Simulation summary

We ran HSE06 on r²SCAN geometries on an O atom (bonded to 2 In and 2 Zn; 2.86 Å from the defect) at an O vacancy (charge 0; the missing O was bonded to 2 In and 1 Zn; nearest metals Zn at 1.7 Å, In at 1.7 Å, In at 2.1 Å, In at 3.2 Å and In at 3.4 Å) in indium zinc oxide (amorphous, 1 In per 1 Zn) (remark: such values missed their lab check; a learned potential made the glass) and found that its ¹⁷O quadrupolar coupling constant C_Q is 2.16 MHz.
When the reaction CCO* → C2* + O* on Mo(110) is calculated with optB88-vdW//rev-vdW-DF2 (remark: the same calculation in rev-vdW-DF2 missed its lab check), the forward activation barrier from the adsorbed reactant is 0.52 eV.
We ran r²SCAN on HSE06 geometries on phosphorus on the aluminum site in alpha-aluminium oxide (charge -3, spin 1/2, about C1 symmetry, nucleus: Al with 3 O at 1.79 Å, 2.31 Å from the atom with the most spin) (remark: this charge is never the stable one) and found that its ²⁷Al quadrupolar coupling constant is 4.91 MHz and its net unpaired spin inside the atomic Voronoi polyhedron is -0.005 electrons.
When the gas-phase dissociative ionization e⁻ + HfCpCl2 → HfCpCl + Cl⁺ + 2 e⁻ is calculated with CCSD(T)//ωB97X-D3(BJ) (remark: not checked against measurements; a ground state's spin is unsure), the thermochemical onset at 0 K is 18.11 eV.
When Al/P co-doped tetragonal Hf<sub>0.5</sub>Zr<sub>0.5</sub>O<sub>2</sub> (P42/nmc) with 9.38% Al and 9.38% P on the cation sites (stress-free, one quasi-random Hf13Zr13Al3P3O64 cell) is calculated with HSE06 (remark: not checked against measurements; the tetragonal cell is distorted, and is tetragonal only on average), the min(a<sub>pc</sub>, b<sub>pc</sub>, c<sub>pc</sub>) is 4.967 Å, the intermediate edge length of the pseudocubic cell is 5.100 Å and the length of the longest pseudocubic cell edge is 5.179 Å.
We ran r²SCAN+rVV10 on wurtzite-structure GaN containing 8.33 at.% zinc and 8.33 at.% hafnium relative to total cations ((0001) film at -2% biaxial strain, one quasi-random Ga40Zn4Hf4N48 cell) and found that its Bader charge of Ga (average) is 1.67 e, its Bader charge of Zn (average) is 1.12 e, its Bader charge of Hf (average) is 2.32 e and its Bader charge of N (average) is -1.67 e.
We ran r²SCAN on Ti substituting for Si at the coincidence interface of C54 TiSi2(001) with Ta-terminated WC-type TaN(0001) (substituting on the most compressed Si site, one antisite atom per 1.38 nm², matched at 7:19 surface cells, rotated by 4.2°, TaN strained by -1.2% and -1.8%, with a the shortest axis and c the longest) (remark: not checked against measurements; an idealized interface, with no sites tried inside the TaN; the host has moments that may be an artifact) and found that its segregation energy relative to a substitutional site in bulk TiSi<sub>2</sub> (negative = favorable segregation) is -0.01 eV.
When the gas-phase reaction CH3CH(CH3)CH2CH(CH3)CH3 → CH3CH(CH3)CH2CHCH3 + CH3 is calculated with optB88-vdW//PBE0-D3(BJ) (remark: not checked against measurements), the enthalpy of reaction at 298 K is 346.4 kJ mol⁻¹.
We ran HSE06 on interstitial iron in zinc-blende aluminium arsenide in #216 (with the pure elements as reservoirs) (remark: a lower state may be missing; a hybrid suits this metal reservoir poorly; not checked against measurements) and found that its formation energy with the Fermi level at midgap is 1.52 eV, its most stable charge state with the Fermi level at midgap is 1 e, its defect formation energy at the valence band maximum (q = +2) is 0.12 eV, its defect formation energy at the valence band maximum (q = +1) is 0.48 eV and its defect formation energy at the valence band maximum (q = 0) is 2.24 eV.
We ran PBE0-D3(BJ)//ωB97X-D3(BJ) on O⁻ production by DEA to gas-phase WOCl<sub>4</sub> with WCl<sub>4</sub> as the neutral fragment (remark: not checked against measurements) and found that its thermochemical onset at 0 K is 4.56 eV.
When gaseous Mo(OtBu)4 is calculated with ωB97M(2)//PBE0-D3(BJ) (remark: a ground state's spin is unsure), the singlet–triplet gap, E(triplet) − E(singlet) is 15.2 kJ mol⁻¹.
We ran PBE0-D3(BJ) on r²SCAN+rVV10 geometries on one triplet O2 molecule in Al<sub>2</sub>SiO<sub>5</sub> (amorphous) (at one cell's bottleneck, in a ring of 4 Al, 2 Si and 6 O atoms, centred 1.46 Å from the nearest atom of the undisturbed glass, closest contact O to O 2.38 Å) (remark: not checked against measurements; a learned potential made the glass; the search can miss sites where the gas takes an electron or reacts) and found that its percolation barrier for permeation through the glass, measured from the free gas is 2.74 eV and its E<sub>TS</sub> − E<sub>min</sub> for diffusion (TS: highest point of the easiest path through the glass, min: lowest-energy site) is 2.65 eV.